{"formula": "SrB2C2", "sg": "I4/mcm", "xc": "r²SCAN", "volume [Å³/atom]": 11.9}
{"formula": "SnSi3CGe3", "sg": "P3m1", "xc": "r²SCAN", "lowest optical phonon at the zone centre (negative if imaginary) [cm⁻¹]": 62.45}
{"formula": "KAgMgSeS", "sg": "P-1", "xc": "PET-MAD-S 1.6 (machine-learned potential)", "energy of formation [eV/atom]": -1.12}
{"formula": "B2 RhAl", "sg": "Pm-3m", "case": "-2% uniaxial strain along [110]", "xc": "v2-sregTM", "density of states within about 0.2 eV of the Fermi level [states/eV per atom]": 0.291, "mean Fermi velocity [10⁵ m/s]": 5.363}